Computed values

r²SCAN+D3(BJ) gives a sheet of UB2O6 (C2) (3 layers) an IP of 8.28 eV. BLYP predicts that a (100)-oriented surface of tetragonal TiIr₂Ga (I4/mmm, no. 139) (4.1 Å film) has a computed E_g of 0.00 eV. HSE06+D3(BJ) gives Ta(Sn) (next to 4 S and 2 Se) in triclinic Nb₂Sn₃S₆Se₄ (P1, no. 1) (1 in 6) a computed E_gap (HOMO-LUMO) of 0.000 eV. r2SCAN meta-GGA predicts that rhombohedral Ga₇PAs₆ (R3m, no. 160) has a unit-cell edge length a of 3.985 Å and a unit cell dimension c of 68.32 Å. r2SCAN meta-GGA gives V(Te)⁰ in rhombohedral Sc₂BiTe (R-3m, no. 166) (28-atom cell) a density of electronic states g(E) within roughly 0.4 eV on either side of the Fermi level of 0.587 states/eV per atom. DFT (PBEsol) predicts that HfTi2Zn3 (P4/mmm) has a bulk modulus B of 126 GPa. DFT (PBEsol) predicts that Li(Ni) (next to 6 Fe, 2 Mn, 3 Ni and 1 Pt) in monoclinic MnFe₂PtNi₂ (Pm, no. 6) (8.33% Li) (remark: doubtful: the k-mesh, or the interpolation on it, may be too coarse) has a net μ_spin per cell of 59.81 μ_B. PET-MAD-S 1.6 (machine-learned potential) gives orthorhombic Ni₃Al (trinickel aluminide) (Pmmn, no. 59) a mean atomic volume of 11.0 A^3/atom. mBEEF gives v(V)⁰ in tetragonal HfV₂WO₁₀ (P4, no. 75) (28-atom cell, from the pure elements) (remark: doubtful: it includes the strain energy of another functional's geometry) a formation energy of 12.00 eV. DFT (PBEsol) gives V(Cl)⁰ (next to 1 Mg and 2 Mn) in a sheet of Mg₂MnCl₆ (27-atom cell) an IP of 4.65 eV. r2SCAN meta-GGA gives a (100)-oriented surface of tetragonal NbWMo₃ (I4mm, no. 107) (9.5 Å film) a density of electronic states g(E) within roughly 0.2 eV on either side of the Fermi level of 0.888 states/eV per atom. r2SCAN meta-GGA predicts that a (010)-oriented surface of monoclinic Tl₂HfSe₃ (P2₁/m, no. 11) (5.9 Å film) has a surface energy per unit area of 0.40 J/m^2.